DFT results

La5V3O7S6 [Pmmn] was studied in DFT-r2SCAN, where its heat of formation equals -2.80 eV atom⁻¹. Sn3PS4F3 [R3] was studied in DFT-r2SCAN, where its Fröhlich coupling constant α for electrons equals 4.37, its conduction-band polaron binding energy equals 132 meV, its m*_pol (electron) equals 4.6 m₀, its Fröhlich α (holes) equals 4.44, its h⁺ polaron binding energy equals 134 meV and its hole effective mass including the polaron correction equals 4.7 m₀. Electrons in pyrite-type SnO2 [Pa-3] was studied in HSE06 + spin-orbit coupling, where its thermoelectric power at 300 K and a carrier density of 1e+18 cm⁻³ equals -284 μV/K, its thermoelectric power at 300 K and a carrier density of 1e+19 cm⁻³ equals -114 μV/K and its thermoelectric power at 300 K and a carrier density of 1e+20 cm⁻³ equals -29 μV/K. Ba3Sr4O7 [Immm] was studied in DFT-r2SCAN, where its pressure coefficient of the highest-frequency mode equals 5.7 cm-1/GPa, its mode Grüneisen parameter of the highest-frequency phonon equals 1.07, its lowest Grüneisen parameter among modes from 50 cm-1 upward equals -0.1 and its K0 equals 83 GPa. HgCdTe2 [I-42d] was studied in HSE06 + spin-orbit coupling, where its ratio of a-axis electrical conductivity to relaxation time at 300 K without doping equals 0.00010 ×10¹⁸ per Ω m s, its ratio of a-axis electrical conductivity to relaxation time at 600 K without doping equals 0.028 ×10¹⁸ per Ω m s, its ratio of a-axis electrical conductivity to relaxation time at 900 K without doping equals 0.22 ×10¹⁸ per Ω m s, its undoped electrical conductivity over relaxation time along the c axis at 300 K equals 0.00010 ×10¹⁸ per Ω m s, its undoped electrical conductivity over relaxation time along the c axis at 600 K equals 0.028 ×10¹⁸ per Ω m s and its undoped electrical conductivity over relaxation time along the c axis at 900 K equals 0.22 ×10¹⁸ per Ω m s. Within r²SCAN+rVV10, K4ZrTe4 [P4_2/nmc] is found to have a K RMS displacement per axis at 298 K of 0.196 Å, a Zr RMS displacement per axis at 298 K of 0.142 Å and a Te RMS displacement per axis at 298 K of 0.182 Å. CuAu-ordered Ga2SbAs [P-4m2] was studied in r²SCAN + spin-orbit coupling (remark: The undoped crystal's own electrons and holes change the coefficient by 10 μV/K or more up to 10¹⁹ per cm³ at 600 K and up to 10¹⁹ at 900 K, and the second set's often at heavier doping and lower temperature too. Those values, of which some even have their sign reversed, hang on the gap, and on giving electrons and holes the same relaxation time. r2SCAN usually makes a gap too narrow. HSE06 gives these bands a gap of 0.47 eV), where its undoped thermopower S at 300 K with relaxation time inversely proportional to the DOS equals -247 μV/K, its undoped thermopower S at 600 K with relaxation time inversely proportional to the DOS equals -128 μV/K and its undoped thermopower S at 900 K with relaxation time inversely proportional to the DOS equals -94 μV/K. BaSnTeO6 [P312] was studied in DFT-r2SCAN, where its no equals 1.838 and its index of refraction for c-polarized light equals 1.710. Ba4SrS5 [Immm] was studied in r²SCAN+rVV10, where its frequency of the highest phonon mode equals 267 cm^-1, its highest longitudinal-optic mode frequency at the Brillouin zone centre equals 267 cm^-1, its first moment of the normalized phonon density of states equals 138 cm^-1, its equivalent Debye temperature for the first phonon frequency moment equals 265 K, its largest gap in the phonon spectrum equals 6 cm^-1 and its energy of zero-point lattice vibrations equals 25.7 meV per atom. Mn(PO4)F [P-1] was studied in r²SCAN+U, where its frequency of the highest phonon mode equals 1152 cm^-1, its first moment of the normalized phonon density of states equals 487 cm^-1, its equivalent Debye temperature for the first phonon frequency moment equals 933 K, its largest gap in the phonon spectrum equals 284 cm^-1, its energy of zero-point lattice vibrations equals 90.5 meV per atom and its specific heat capacity at constant volume cV (T = 298 K) equals 0.677 J g⁻¹ K⁻¹. Gd5Ru2O12 [C2/m] (T = 300 K) was studied in DFT-r2SCAN, where its cutoff frequency for 50% of the phonon heat transport equals 57 cm^-1 and its cutoff frequency for 90% of the phonon heat transport equals 203 cm^-1. matlockite-type lead bromide fluoride was studied in DFT-r2SCAN, where its heat of formation equals -1.86 eV atom⁻¹. nickel(IV) oxide (NiO2) [R-3m] (T = 300 K) was studied in r²SCAN+U+rVV10, where its a-axis phonon thermal conductivity κph equals 410 W m⁻¹ K⁻¹, its κL along b equals 410 W m⁻¹ K⁻¹ and its phonon thermal conductivity parallel to c equals 5.7 W m⁻¹ K⁻¹. Within DFT-r2SCAN, potassium tellurate(IV) (K2TeO3) [P-3] is found to have a high-frequency dielectric constant of 2.71, an ionic dielectric constant of 3.89, a refractive index n of 1.65, an optical birefringence of 0.057, a below-gap reflectance of 0.060 and an electronic polarizability αe of 10.5 Å³ per formula unit. rhombohedral antimony(III) selenide [R-3m] was studied in r²SCAN+rVV10 (remark: may be too low, without LO-TO splitting), where its frequency of the highest phonon mode equals 211 cm^-1. Within r²SCAN + spin-orbit coupling, Li2PdO2 [Immm] is found to have an intrinsic carrier conc. (T = 900 K) of 3.4e+16 cm^-3. Electrons in Ca2ZnBi2 [Cmc21] was studied in r²SCAN + spin-orbit coupling (remark: The undoped crystal's own electrons and holes change the coefficient by 10 μV/K or more up to 10²⁰ per cm³ at 300 K, up to 10²⁰ at 600 K and up to 10²⁰ at 900 K, and the second set's often at heavier doping and lower temperature too. Those values hang on the overlap, and on giving electrons and holes the same relaxation time. r2SCAN can close a real gap. HSE06 gives these bands no gap), where its maximum power factor divided by relaxation time at 300 K equals 3.4 ×10¹⁰ W/(m K² s), its maximum power factor divided by relaxation time at 600 K equals 11 ×10¹⁰ W/(m K² s) and its maximum power factor divided by relaxation time at 900 K equals 21 ×10¹⁰ W/(m K² s). Electron carriers in potassium chlorostannate (K2SnCl6) [P2_1/c] was studied in HSE06 + spin-orbit coupling, where its thermoelectric power at 300 K and a carrier density of 1e+18 cm⁻³ equals -436 μV/K, its thermoelectric power at 300 K and a carrier density of 1e+19 cm⁻³ equals -243 μV/K, its thermoelectric power at 300 K and a carrier density of 1e+20 cm⁻³ equals -86 μV/K and its thermoelectric power at 300 K and a carrier density of 1e+21 cm⁻³ equals -16 μV/K. Within DFT-HSE06, KZn(HPO4)(H2PO4)·H2O [P-1] is found to have a high-frequency dielectric constant of 2.28, a refractive index n of 1.51, an optical birefringence of 0.023, a below-gap reflectance of 0.041 and an electronic polarizability αe of 14.5 Å³ per formula unit. CaTaIr2Al [I-4m2] was studied in DFT-r2SCAN, where its plasma frequency along the a axis equals 3.6 eV and its c-axis plasma frequency equals 3.9 eV. trichromium tetroxide (Cr3O4) [I4_1/amd] was studied in r²SCAN+U (remark: without LO-TO splitting), where its top zone-centre optical mode equals 653 cm^-1. Hg3S2F2 [I2_13] was studied in DFT-r2SCAN, where its specific heat capacity at constant volume cV (T = 298 K) equals 0.233 J g⁻¹ K⁻¹. InSe [C2/m] (at 300 K) was studied in r²SCAN+rVV10, where its cutoff frequency for 50% of the phonon heat transport equals 32 cm^-1 and its cutoff frequency for 90% of the phonon heat transport equals 80 cm^-1. Within DFT-r2SCAN, CdGeAsP [I2_12_12_1] is found to have a heat of formation of -0.15 eV atom⁻¹.